Simulation summary

orthorhombic niobium vanadium boride NbVB2 (Amm2) by phonons alone in r2SCAN, at 300 K -> electronic mean free path ℓ at T = 300 K calculated with r²SCAN 13.2 nm
orthorhombic Mg-Pd-Al compound MgPdAl (Cmcm) by phonons alone in r2SCAN, at 300 K -> electronic mean free path ℓ at T = 300 K calculated with r²SCAN 11.7 nm
cubic rubidium barium nickel hydride RbBaNiH6 (F-43m) by phonons alone in r2SCAN, at 300 K -> electronic mean free path ℓ at T = 300 K calculated with r²SCAN 13.2 nm
orthorhombic Pd-In compound Pd3In (Pmmn) by phonons alone in r2SCAN, at 300 K -> electronic mean free path ℓ at T = 300 K calculated with r²SCAN 23.3 nm
orthorhombic Y-Ni-Ga compound Y2Ni2Ga (Immm) by phonons alone in r2SCAN, at 300 K -> electronic mean free path ℓ at T = 300 K calculated with r²SCAN 4.9 nm
tetragonal Pt-Be compound Pt3Be (P4/mmm) by phonons alone in r2SCAN, at 300 K -> electronic mean free path ℓ at T = 300 K calculated with r²SCAN 9.6 nm
hexagonal Zr-Ta-Ni compound ZrTaNi6 (P-6m2) by phonons alone in r2SCAN, at 300 K -> electronic mean free path ℓ at T = 300 K calculated with r²SCAN 11.6 nm
tetragonal Y-Be-Al compound YBe2Al2 (I4/mmm) by phonons alone in r2SCAN, at 300 K -> electronic mean free path ℓ at T = 300 K calculated with r²SCAN 19.1 nm
tetragonal TiCuSiAs (P4/nmm) by phonons alone in r2SCAN, at 300 K -> electronic mean free path ℓ at T = 300 K calculated with r²SCAN 11.4 nm
Y3MgN (Pm-3m) by phonons alone in r2SCAN, at 300 K -> electronic mean free path ℓ at T = 300 K calculated with r²SCAN 3.6 nm
orthorhombic barium gold germanide BaAuGe (Fmm2) by phonons alone in r2SCAN, at 300 K -> electronic mean free path ℓ at T = 300 K calculated with r²SCAN 4.3 nm
rhombohedral Sr-Cu compound Sr3Cu4 (R-3m) by phonons alone in r2SCAN, at 300 K -> electronic mean free path ℓ at T = 300 K calculated with r²SCAN 16.2 nm
hexagonal Lu-Hg-In compound LuHgIn (P6_3mc) by phonons alone in r2SCAN, at 300 K -> electronic mean free path ℓ at T = 300 K calculated with r²SCAN 21.2 nm
LiCaGa3 (R-3m) by phonons alone in r2SCAN, at 300 K -> electronic mean free path ℓ at T = 300 K calculated with r²SCAN 18.2 nm
cubic Zr-Ga compound ZrGa3 (Pm-3m) by phonons alone in r2SCAN, at 300 K -> electronic mean free path ℓ at T = 300 K calculated with r²SCAN 6.7 nm
hexagonal tantalum arsenide TaAs (P-6m2) by phonons alone in r2SCAN, at 300 K -> electronic mean free path ℓ at T = 300 K calculated with r²SCAN 28.2 nm
orthorhombic lanthanum nickel bromide La2Ni2Br (Ama2) by phonons alone in r2SCAN, at 300 K -> electronic mean free path ℓ at T = 300 K calculated with r²SCAN 2.9 nm
rhombohedral vanadium zinc carbide V2ZnC (R-3m) by phonons alone in r2SCAN, at 300 K -> electronic mean free path ℓ at T = 300 K calculated with r²SCAN 5.5 nm
tetragonal cesium palladium thallium telluride CsPd5TlTe2 (P4/mmm) by phonons alone in r2SCAN, at 300 K -> electronic mean free path ℓ at T = 300 K calculated with r²SCAN 8.0 nm
cubic Sc-Ni-Al compound ScNi2Al (Fm-3m) by phonons alone in r2SCAN, at 300 K -> electronic mean free path ℓ at T = 300 K calculated with r²SCAN 7.3 nm
cubic Ta-Tc compound TaTc (Pm-3m) by phonons alone in r2SCAN, at 300 K -> electronic mean free path ℓ at T = 300 K calculated with r²SCAN 49.0 nm
cubic lithium palladium telluride LiPdTe (F-43m) by phonons alone in r2SCAN, at 300 K -> electronic mean free path ℓ at T = 300 K calculated with r²SCAN 6.2 nm
cubic potassium platinum arsenide KPtAs (P2_13) by phonons alone in r2SCAN, at 300 K -> electronic mean free path ℓ at T = 300 K calculated with r²SCAN 9.6 nm
L10 PtZn by phonons alone in r2SCAN, at 300 K -> electronic mean free path ℓ at T = 300 K calculated with r²SCAN 36.8 nm
Pd2CdZn (I4/mmm) by phonons alone in r2SCAN, at 300 K -> electronic mean free path ℓ at T = 300 K calculated with r²SCAN 32.5 nm
tetragonal Ba-In-Ga compound BaInGa3 (I4mm) by phonons alone in r2SCAN, at 300 K -> electronic mean free path ℓ at T = 300 K calculated with r²SCAN 8.4 nm
orthorhombic calcium nickel rhodium nitride Ca2NiRhN2 (Pmmm) by phonons alone in r2SCAN, at 300 K -> electronic mean free path ℓ at T = 300 K calculated with r²SCAN 22.1 nm
tetragonal Mg-Pd-Be compound MgPd2Be (P4/mmm) by phonons alone in r2SCAN, at 300 K -> electronic mean free path ℓ at T = 300 K calculated with r²SCAN 24.0 nm
tetragonal zirconium tin hydride Zr2SnH (I4/mcm) by phonons alone in r2SCAN, at 300 K -> electronic mean free path ℓ at T = 300 K calculated with r²SCAN 5.5 nm
orthorhombic zirconium nickel silicide ZrNiSi3 (Cmmm) by phonons alone in r2SCAN, at 300 K -> electronic mean free path ℓ at T = 300 K calculated with r²SCAN 8.9 nm
B1 ThC by phonons alone in r2SCAN, at 300 K -> electronic mean free path ℓ at T = 300 K calculated with r²SCAN 4.9 nm
rhombohedral hafnium tantalum carbide HfTa2C2 (R-3m) by phonons alone in r2SCAN, at 300 K -> electronic mean free path ℓ at T = 300 K calculated with r²SCAN 16.7 nm